Simulation summary

In3Ga3Se5Te in P3m1 / r²SCAN+D3(BJ) / a-axis lattice constant 3.941 Å / lattice constant c 24.94 Å
HfZr2TiS8, 2D slab / DFT-r2SCAN / a-axis lattice constant 3.622 Å / cell parameter along the b axis 12.53 Å / height difference Δz between the highest and lowest atoms 2.949 Å
monoclinic Ni4ZnO5 in C2/m / DFT-PBEsol (remark: not the ground state) / a-axis lattice constant 9.747 Å / cell parameter along the b axis 2.939 Å / lattice constant c 7.210 Å / theoretical density 6.986 g/cm^3 / average nearest-neighbour interatomic distance 2.061 Å / angle between the a and c axes of the conventional cell 118.9 °
orthorhombic Hf3Zr3Co4Si6 in Amm2, Fe at the Co position (Fe_Co) (site 2 of 2), substitution level 1/12 / DFT-r2SCAN / a-axis lattice constant 12.81 Å / cell parameter along the b axis 3.817 Å / lattice constant c 9.956 Å / average distance from the dopant site to its 4 nearest neighbors 2.314 Å / change in cell volume per atom 0.061 %
hexagonal Hf4AuGaN2 in P-6m2 / DFT-r2SCAN / a-axis lattice constant 3.231 Å / lattice constant c 13.82 Å / theoretical density 13.40 g/cm^3 / average nearest-neighbour interatomic distance 2.404 Å / separation of the closest pair of atoms 2.236 Å
Mg3Si2 in P4/mbm / DFT-r2SCAN / a-axis lattice constant 6.886 Å / lattice constant c 4.014 Å
tetragonal KNa2AsO4 in I-42m / DFT-r2SCAN / a-axis lattice constant 5.728 Å / lattice constant c 7.252 Å / theoretical density 3.126 g/cm^3 / average nearest-neighbour interatomic distance 1.988 Å / avg. distance from Na to its 4 NNs 2.281 Å
rhombohedral CaBi2TiO6 in R3 / DFT-r2SCAN / a-axis lattice constant 5.799 Å / lattice constant c 14.52 Å
rhombohedral LiCaCl3 in R3c, Y at the Ca position (Y_Ca), substitution level 1/6 / DFT-HSE06 / a-axis lattice constant 6.721 Å / lattice constant c 18.17 Å / average distance from the dopant site to its 6 nearest neighbors 2.754 Å / change in cell volume per atom 0.002 %
BaPdZnSb2 in Cmme, P substituting for Sb (4-fold site), 1 in 12 / DFT-r2SCAN / a-axis lattice constant 6.762 Å / cell parameter along the b axis 6.772 Å / lattice constant c 10.88 Å / average distance from the dopant site to its 4 nearest neighbors 2.507 Å / change in cell volume per atom -1.565 %
triclinic In2Al3PAs4 in P1, Si at the P position (Si_P), substitution level 1/4 / DFT-r2SCAN / a-axis lattice constant 4.101 Å / cell parameter along the b axis 5.828 Å / lattice constant c 10.87 Å / average distance from the dopant site to its 4 nearest neighbors 2.473 Å / change in cell volume per atom 0.628 %
triclinic Pb6SSeTe4 in P1, In at the Pb position (In_Pb) (next to 2 S and 4 Te), substitution level 1/18 / DFT-r2SCAN / a-axis lattice constant 4.507 Å / cell parameter along the b axis 9.152 Å / lattice constant c 10.03 Å / average distance from the dopant site to its 6 nearest neighbors 3.146 Å / change in cell volume per atom -0.744 %
monoclinic Hf5C4N in C2/m, Zr at the Hf position (Zr_Hf) (site 1 of 3), substitution level 1/15 / DFT-r2SCAN / a-axis lattice constant 5.658 Å / cell parameter along the b axis 16.36 Å / lattice constant c 3.272 Å / average distance from the dopant site to its 6 nearest neighbors 2.319 Å / change in cell volume per atom 0.289 %
cubic Mg2YAg in F-43m / DFT-r2SCAN / a-axis lattice constant 7.087 Å
MgNi2P2 in I4/mmm, Cu substituting for Ni, 1 in 10 / DFT-r2SCAN / a-axis lattice constant 3.820 Å / lattice constant c 9.055 Å / average distance from the dopant site to its 4 nearest neighbors 2.303 Å / change in cell volume per atom 0.810 %
trigonal YScIr in P31m, Hf at the Y position (Hf_Y), substitution level 1/9 / DFT-r2SCAN / a-axis lattice constant 7.141 Å / lattice constant c 4.397 Å / average distance from the dopant site to its 15 nearest neighbors 3.271 Å / change in cell volume per atom -0.965 %
monoclinic Y5In3 in C2/c, Zr at the Y position (Zr_Y) (6-fold site), substitution level 1/20 / DFT-r2SCAN / a-axis lattice constant 13.63 Å / cell parameter along the b axis 12.23 Å / lattice constant c 6.004 Å / average distance from the dopant site to its 6 nearest neighbors 3.040 Å / change in cell volume per atom -1.223 %
V2Mo13 in P-1 / DFT-r2SCAN / a-axis lattice constant 5.184 Å / cell parameter along the b axis 6.987 Å / lattice constant c 7.001 Å / theoretical density 9.761 g/cm^3 / average nearest-neighbour interatomic distance 2.693 Å / separation of the closest pair of atoms 2.681 Å
monoclinic SrPb2Ti3O9 in Pm, Zr at the Ti position (Zr_Ti) (site 2 of 3), substitution level 1/6 / DFT-r2SCAN / a-axis lattice constant 5.716 Å / cell parameter along the b axis 3.928 Å / lattice constant c 9.194 Å / average distance from the dopant site to its 5 nearest neighbors 2.054 Å / change in cell volume per atom 2.245 %
triclinic CsSnTe2S in P-1 / DFT-PBEsol / a-axis lattice constant 7.244 Å / cell parameter along the b axis 7.861 Å / lattice constant c 8.031 Å
Sr6Sb3O2 in I4/mmm / DFT-r2SCAN / a-axis lattice constant 4.999 Å / lattice constant c 26.61 Å / theoretical density 4.610 g/cm^3 / average nearest-neighbour interatomic distance 2.738 Å / separation of the closest pair of atoms 2.422 Å
trigonal Zr5Sb3S in P-31m / DFT-r2SCAN / a-axis lattice constant 8.459 Å / lattice constant c 6.091 Å
orthorhombic MoCo5PtAl in Amm2 / DFT-PBEsol / a-axis lattice constant 4.062 Å / cell parameter along the b axis 5.248 Å / lattice constant c 8.796 Å
cubic PuGe3 in Pm-3m / DFT-PBEsol (remark: not the ground state) / a-axis lattice constant 4.181 Å / theoretical density 10.49 g/cm^3 / average nearest-neighbour interatomic distance 2.957 Å / separation of the closest pair of atoms 2.957 Å; vs experimental value: a = 4.223 Å (cubic), density = 10.07 g/cm³ (AuCu3 type, X-ray)